RhSi(010) slab (#14), t_film = 9.2 Å; PW91; theoretical band gap 0.0 eV
2H-TaS2, 2D sheet, 4-layer stack; SCAN; electronic DOS in a window of about ±0.2 eV centered on the Fermi energy 0.720 states/eV per atom
ordered Sc0.5In0.5N (#156), titanium substitutional on indium (site 1 of 3), 1 in every 9 substituted; PBEsol (remark: doubtful); net spin magnetic moment per cell 0.113 μ_B; highest spin magnetic moment among all atomic sites 0.040 μ_B
GaCl2(001) slab (#52), t_film = 14.2 Å; HSE06@PBE; ionisation energy 7.7 eV